Calculated properties

With DFT (r2SCAN), we obtain for the complex formed by lanthanum on the hafnium site and an oxygen vacancy defect in monoclinic HfO2 a ΔE relative to the closest pair (lowest found, q = +1, d = 3.57 Å) of 0.75 eV, a ΔE relative to the closest pair (lowest found, q = +1, d = 3.73 Å) of 1.08 eV, a ΔE relative to the closest pair (lowest found, q = +1, d = 3.92 Å) of 0.88 eV, a ΔE relative to the closest pair (lowest found, q = +1, d = 4.28 Å) of 1.04 eV, a ΔE relative to the closest pair (lowest found, q = +1, d = 4.52 Å) of 0.98 eV and a ΔE relative to the closest pair (lowest found, q = +1, d = 4.77 Å) of 0.89 eV.